According to r²SCAN+rVV10, a surface Zr atom (bonded to 6 O, and to F of the adsorbate; 0.8 Å below the adsorbate-free surface's top heavy atom; one of 2 alike) beside intact adsorbed ClF3 on bare monoclinic ZrO2(-111) (coverage 0.75 per nm²) (remark: at best metastable, as a reacted form is lower) has a shortest bond length Zr-O of 1.99 Å, a longest bond length Zr-O of 2.42 Å and a bond length Zr-F (to the adsorbate) of 2.30 Å.